First-principles data

Task: estimate the ωB97M-V with measured sublimation enthalpies and rev-vdW-DF2's formation energy of the solid result for the reaction Mo((CH3)3CN)2(N(CH3)2)2(g) + Si2Cl6(g) + 4 H2(g) → MoSi2(s) + 2 CH3C(CH2)CH3(g) + 2 CH3NCH2(g) + 6 HCl(g) + 2 NH3(g) (remark: this method missed its lab check).
Answer: reaction enthalpy at 298 K 3.45 eV

Task: estimate the ωB97M(2) with measured sublimation enthalpies result for the reaction MoCl5(g) + 5/2 HCOOH(g) → Mo(s) + 5/2 CO2(g) + 5 HCl(g) (remark: the same calculation in ωB97M-V missed its lab check).
Answer: reaction enthalpy at 298 K -1.03 eV

Q: What does ωB97M(2) with measured sublimation enthalpies give for the reaction Rh(EtCp)(cod)(g) + 15 HCOOH(g) → Rh(s) + 30 CO(g) + 51/2 H2(g) (cod: 1,5-cyclooctadiene) (remark: the same calculation in ωB97M-V missed its lab check)?
A: The reaction enthalpy at 298 K is 23.74 eV.

Task: estimate the CCSD(T) with measured sublimation enthalpies result for the reaction Ru(dmbd)(CO)3(g) + 17 O3(g) → Ru(s) + 6 CO2(g) + 3 CO(g) + 17 O2(g) + 5 H2O(g) (dmbd: 2,3-dimethylbutadiene).
Answer: reaction enthalpy at 298 K -61.09 eV

Task: estimate the ωB97M-V with measured sublimation enthalpies result for the reaction IrCp(CO)2(g) + 5/4 NH3(g) → Ir(s) + 3/4 CpH(g) + 5/4 HCN(g) + 2 CO(g) + 3/2 H2(g) (remark: this method missed its lab check).
Answer: reaction enthalpy at 298 K 2.83 eV

Q: What does ωB97M(2) with measured sublimation enthalpies and rev-vdW-DF2's formation energy of the solid give for the reaction Co(iPr-amd)2(g) + 2 SiH2Cl2(g) → CoSi2(s) + 2 CH3CCH(g) + 4 CH3CN(g) + C2H4(g) + 5 H2(g) + 4 HCl(g) (iPr-amd: N,N'-diisopropylacetamidinate) (remark: the same calculation in ωB97M-V missed its lab check)?
A: The reaction enthalpy at 298 K is 10.53 eV.

Q: What does CCSD(T) with measured sublimation enthalpies and rev-vdW-DF2's formation energy of the solid give for the reaction [RuCl2(CO)3]2(g) + 8 SiHCl3(g) → Ru2Si3(s) + 5 SiCl4(g) + 6 CO(g) + 8 HCl(g)?
A: The reaction enthalpy at 298 K is 3.77 eV.

Q: What does ωB97M(2) with measured sublimation enthalpies and rev-vdW-DF2's formation energy of the solid give for the reaction Co(acac)2(g) + 2 Al(CH3)2Cl(g) → CoAl(s) + 1/2 AlCl3(g) + 1/2 AlCl(g) + 7/2 C2H4(g) + 4 CO(g) + 3 CH4(g) (acac: acetylacetonate) (remark: the same calculation in ωB97M-V missed its lab check)?
A: The reaction enthalpy at 298 K is 3.77 eV.

Task: estimate the CCSD(T) with measured sublimation enthalpies and rev-vdW-DF2's formation energy of the solid result for the reaction 13/3 Al(CH3)3(g) + TiF4(g) → Al3Ti(s) + 4/3 AlF3(g) + 13/2 C2H6(g).
Answer: reaction enthalpy at 298 K -5.01 eV

Task: estimate the ωB97M(2) with measured sublimation enthalpies and rev-vdW-DF2's formation energy of the solid result for the reaction TiBr₄(g) + 4 SiH₄(g) → TiSi₂(s) + 2 SiBr₂(g) + 8 H₂(g) (remark: the same calculation in ωB97M-V missed its lab check).
Answer: reaction enthalpy at 298 K 2.24 eV

Q: What does ωB97M(2) with measured sublimation enthalpies and rev-vdW-DF2's formation energy of the solid give for the reaction TaBr5(g) + 2 SiCl4(g) + 13/2 H2(g) → TaSi2(s) + 5 HBr(g) + 8 HCl(g) (remark: the same calculation in ωB97M-V missed its lab check)?
A: The reaction enthalpy at 298 K is 8.27 eV.

Q: What does ωB97M(2) with measured sublimation enthalpies and rev-vdW-DF2's formation energy of the solid give for the reaction Rh(acac)(CO)2(g) + 2 Al(CH3)2Cl(g) → RhAl(s) + Al(CH3)Cl2(g) + CH3CCC(CH3)O(g) + C2H2(g) + 3 CO(g) + 4 H2(g) (acac: acetylacetonate) (remark: the same calculation in ωB97M-V missed its lab check)?
A: The reaction enthalpy at 298 K is 5.02 eV.